Computed values

Compound  Symmetry  System  Functional  Spread of the onset of absorption between polarisations [eV]  Absorption coefficient at 589 nm [per μm]  Limiting solar efficiency of a film 500 nm thick [%]  Electronic permittivity by independent particles
TiVO3  R-3  gap: HSE06, wavelength: 589, thickness: 500  r2SCAN+U with independent particles and HSE06's gap  0.00  51.10  19.8  7.81